According to r2SCAN meta-GGA, a vacancy–C defect pair (V$_{\mathrm{P}}$–C$_{\mathrm{P}}$) in zinc-blende indium phosphide (defect charge +2, Cs point symmetry) has a mean distance from C to 3 In neighbours (for the defect's C, 64-site cell, one k-point) of 2.205 Å and a net spin moment of 0 μB.